Crystal; Symmetry; System; lab value; Functional; Remark; Result
RuSiTi₂; R-3m, no. 166; -; -; r2SCAN; -; "density 6.24 g/cm³; energy above competing phases 209 meV/atom; cohesive energy 5.73 eV/atom; states at Fermi level 0.46 per eV per atom"
Fe₄GaGeMoTa; P4/mmm, no. 123; -; -; r2SCAN; -; bulk modulus 176 GPa
CoMn₃Sb₅; P6₃/mmc, no. 194; -; -; r2SCAN+rVV10; -; net moment 0.07 μB/atom
Co₂F₇Ga; P6₃/mmc, no. 194; -; -; r2SCAN+U; -; net moment 0.00 μB/atom
FeSn₄; P4/mmm, no. 123; -; -; r2SCAN; -; volume 24.2 Å³/atom
InN₅TiZr₂; P2₁, no. 4; -; -; r2SCAN; -; energy of formation -1.30 eV/atom
Al₄O₅; P2₁, no. 4; -; -; r2SCAN; -; net moment 0.00 μB/atom
zinc-blende silver iodide; -; type: rock salt; -; the RPA on a second structure type (on r2SCAN's orbitals); -; "relative energy of the rock-salt form by the RPA 21 meV per atom; absolute RPA energy difference from the rock-salt form 21 meV per atom"
Mn2Cu; Fddd; (111) surface; -; r2SCAN; -; work function 4.21 eV
O₄PtZn₂; Imma, no. 74; -; -; r2SCAN; -; calculated least direct gap 1.42 eV
Sc3AlN4; Cmc21; -; -; r2SCAN; -; net moment 0.00 μB/atom
ZrMnAs2; P-3m1; -; -; r2SCAN; -; energy of formation -0.70 eV/atom
ZnCO3·5H2O; P1; -; -; r2SCAN+rVV10; -; "density 2.19 g/cm³; energy above competing phases 30 meV/atom; cohesive energy 3.95 eV/atom"
Al₃Ga₄H₄K₈MnO₂₀; P1, no. 1; -; -; r2SCAN; -; bulk modulus 42 GPa
O₅Ra₂Rh; Pnma, no. 62; -; -; HSE06; -; calculated band gap 1.62 eV
rhodium; Fm-3m, no. 225; -; density = 12.41 g/cm³ (ccp, 293 K), cohesive energy = 554 kJ/mol (0 K); r2SCAN; -; "density 12.46 g/cm³; energy above competing phases 0 meV/atom; cohesive energy 5.44 eV/atom; states at Fermi level 1.24 per eV per atom"
AlMnO₆ScY; P31m, no. 157; -; -; r2SCAN; -; "shear modulus 89 GPa; Young's modulus 230 GPa"
Au8Bi; P4/nmm; -; -; r2SCAN; -; volume 19.0 Å³/atom
niobium dinitride; Immm, no. 71; -; -; r2SCAN; -; energy of formation -0.68 eV/atom
Ca₄O₃; P4/mmm, no. 123; -; -; r2SCAN; the magnetic order is undecided; "largest atomic moment 0.11 μB; magnetisation 0.02 T; size of the spin polarisation at Fermi level 47 %"
P₅SiTi₂V; Pnma, no. 62; -; -; r2SCAN+rVV10; -; calculated band gap 0.00 eV
calcium silicon nitride; I-42d, no. 122; -; CaSiN2 (orthorhombic, Pbca): optical gap = 4.16 eV (approximate value, diffuse reflection spectrum); HSE06; -; calculated band gap 5.41 eV
CrFeP₂; Pmn2₁, no. 31; double counting: fixed, bands: pbesol, kelvin: 600; -; PBEsol+DMFT at 600 K with a fixed double counting, paramagnetic; -; "paramagnet's gap by DMFT 0.0 eV; mass enhancement by DMFT 2.11; electronic heat capacity coefficient γ by DMFT, per formula unit 28.8 mJ/(mol K²); paramagnet's largest lasting local moment along one axis by DMFT 1.10 μB; largest instantaneous local moment along one axis by DMFT 2.18 μB"
ordered LaBeGe₀.₅Si₀.₅; Imm2, no. 44; -; -; r2SCAN; the magnetic order is undecided; "largest atomic moment 0.16 μB; magnetisation 0.13 T; size of the spin polarisation at Fermi level 44 %"
Ga₂Mg₂S₅; P-3m1, no. 164; -; -; r2SCAN+rVV10; -; volume 19.9 Å³/atom
magnesium germanium phosphide; I-42d, no. 122; light: 520, lifetime: 1, gap: HSE06, bands: semilocal; -; AMSET (on r2SCAN's bands); -; "mobility of electrons in the cell 337.3 cm²/(V s); mobility of holes in the cell 252.5 cm²/(V s)"
Fe6NiRh4Ga; I-4m2; -; -; r2SCAN; -; bulk modulus 203 GPa
MgFe4O5; P-1; -; -; r2SCAN+U; -; "shear modulus 66 GPa; Young's modulus 174 GPa"
GeY₄; I4/mmm, no. 139; -; -; r2SCAN; -; "density 4.27 g/cm³; cohesive energy 4.27 eV/atom; states at Fermi level 0.788 per eV per atom"
FePb2Sb; I4/mmm; -; -; r2SCAN+rVV10; -; energy of formation 0.11 eV/atom
As₂Mn₅Te₂; P-4m2, no. 115; -; -; r2SCAN+rVV10; the magnetic order is undecided; net moment 0.56 μB/atom
Fr3KPt2BiSb3; Pm; -; -; r2SCAN+rVV10; -; net moment 0.00 μB/atom